ClHg [Pm-3m, no. 221] was studied in r²SCAN+D3(BJ), where its calculated density equals 8.528 g/cm³, its average nearest-neighbor distance ⟨d_NN⟩ equals 3.102 Å, its cell length a equals 3.582 Å and its smallest separation between any mercury atom and another atom equals 3.102 Å. As measured, ClHg (tetragonal, I4/mmm) has a density of 7.16 g/cm³ (298 K).
CoF7Li2V [Imma, no. 74] was studied in PBE+U, where its magnetization M equals 0.09 Bohr magnetons per atom.
Within r²SCAN+rVV10, Bi3GeInSe7 [P3m1, no. 156] is found to have an E_f of -0.44 eV atom⁻¹.
A two-dimensional crystal of Br4HgPb (fixed CdHgBr4 cell) was studied in WC, where its conduction band minimum below the vacuum level equals 4.50 eV.
Pt5InPb [P4/mmm] was studied in PET-OMat-S (machine-learned potential), where its elastic constant C44 equals 49.73 GPa, its Poisson's ratio (Voigt–Reuss–Hill average) equals 0.357, its longitudinal wave speed c_L in a polycrystal equals 3.577 km/s, its S-wave velocity of the polycrystalline material equals 1.688 km/s and its θ_D from elastic constants equals 213.4 K.
Al3AsGa3P5 [Pmm2, no. 25] (uniaxial strain ∥ [100]: -0.5%) was studied in HSE06@PBE, where its computed E_g (direct) equals 2.193 eV.
Within HSE06, K2OSe [P-6m2, no. 187] is found to have a computed E_g (direct) of 1.710 eV.
La2Lu2N3F3 [Pm] (+1% biaxial strain in the (001) plane) was studied in r²SCAN, where its total energy per atom referenced to zero strain equals 1.404 meV atom⁻¹ and its average in-plane normal stress (+ tensile, − compressive) equals 1.635 GPa.
SnWO5 [Pmn21] was studied in PET-OMAD-S (machine-learned potential), where its largest normal-mode wavenumber at the simulation cell's Brillouin-zone center equals 958.2 cm-1.
Within MACE-MPA-0 (machine-learned potential), AlBaCdSi2 [P3m1, no. 156] is found to have an E_f of -0.15 eV atom⁻¹.
Within r²SCAN, cubic Br3PbRb is found to have a computed energy gap of 2.01 eV.
Within PET-OMat-S (machine-learned potential), Hg2ZnTe3 [C2] (+1% biaxial strain in the (100) plane) is found to have a total energy per atom referenced to zero strain of 0.415 meV atom⁻¹ and an average in-plane normal stress (+ tensile, − compressive) of 0.211 GPa.
Within GGA-PBEsol, GeSc2SeTe3 [Imm2] (+1.5% uniaxial strain along [001]) is found to have a cell volume per atom of 27.0 A^3/atom.
A two-dimensional crystal of Ba3Cl5I was studied in HSE06@PBE, where its computed E_g (direct) equals 5.974 eV.
Within PET-MAD-S 1.6 (machine-learned potential), AlCsH4 [I-4m2, no. 119] is found to have a cell volume per atom of 19.8 A^3/atom.
Within HSE06, a two-dimensional crystal of Cd4SSeTe2 (remark: doubtful: this k-mesh is coarse for a metal) is found to have a work function Φ of 5.07 eV.
Within r²SCAN+rVV10, MoS4W [Pmma, no. 51] (under 4 GPa) is found to have a harmonic mean of the directional hole effective masses of 0.598 m_e.
BiCo3O8Zn2 [R-3m, no. 166] was studied in PBE+U, where its cell volume per atom equals 11.7 A^3/atom.
N3Nb2Ta4 [Cm, no. 8] (+1% isotropic strain within the (001) plane) was studied in r²SCAN, where its density of states within about 0.2 eV of the Fermi energy equals 0.347 states/eV per atom, its total energy per atom referenced to zero strain equals 3.672 meV atom⁻¹ and its average in-plane normal stress (+ tensile, − compressive) equals 4.683 GPa.
CuAlC2O6 [R-3] (-0.75% biaxial strain in the (0001) plane) was studied in GGA-PBEsol, where its cell volume per atom equals 8.9 A^3/atom.
Within CHGNet 0.3.0 (machine-learned potential), rock-salt PbTe (uniaxial strain ∥ [111]: +0.75%) is found to have a total energy per atom referenced to zero strain of 0.080 meV atom⁻¹ and a uniaxial stress σ (positive in tension) of 0.097 GPa.
C4LuRu6Y [P6/mmm, no. 191] (+2.25% isotropic strain within the (0001) plane) was studied in GGA-PBE, where its density of states within about 0.4 eV of the Fermi energy equals 0.491 states/eV per atom, its total energy per atom referenced to zero strain equals 17.44 meV atom⁻¹ and its average in-plane normal stress (+ tensile, − compressive) equals 9.769 GPa.
SrTiPt2Ga2 [Imm2] was studied in PET-OMAD-S (machine-learned potential), where its E_f equals -0.65 eV atom⁻¹.
Within GGA-PBE, L1₀-ordered AgAu is found to have a cell volume per atom of 17.8 A^3/atom.